CH₂CH₂I on (CH₃)₃CN-precovered Mo(110) (2.9 (CH₃)₃CN/nm²), 1.75 nm² cell
functional: rev-vdW-DF2
remark: an adsorbed state may be short-lived
nearest-neighbour C_ads–Mo_surf distance: 2.29 angstrom
nearest-neighbour H_ads–Mo_surf distance: 2.13 angstrom
length of the longest C-H bond within the adsorbed species: 1.14 angstrom
internal C-C bond length of the adsorbate: 1.48 angstrom
r(C–I) within the adsorbate: 2.36 angstrom